Calculations on the Mg-In-Sn compound MgIn₂Sn (No. 65) with revPBE+D3 (remark: doubtful: it includes the strain energy of another functional's geometry) yield an E_mix (ref. In₃Sn and Mg₃Sn, both Cmmm) of -58.28 meV atom⁻¹.